Computed values

Crystal, Case, Theory, Remark, Quadrupolar coupling constant CQ of ¹¹⁵In [MHz]
bixbyite indium sesquioxide, "nitrogen-gallium pair (N_{O}–Ga_{In}), charge 0, spin 1/2, on the In site with 6 O at a mean 2.19 Å, about C1 symmetry, nucleus: In with 5 O at 2.15 to 2.23 Å and 1 N at 2.18 Å, 2.18 Å from the atom with the most spin", DD-PBE0 on HSE06 geometries, "the sign means little, as η is near 1", 137